r2SCAN run on Ti₄Nb₂C₃S₃ (space group C2/c, no. 15) finished: calculated bandgap energy = 0.0 eV
r2SCAN run on SrLa₃V₄O₁₆ (space group P4̄m2, no. 115) finished: oxygen 2p occupation number per atom = 4.7, centroid of the occupied O 2p PDOS (EF = 0) = -1.71 eV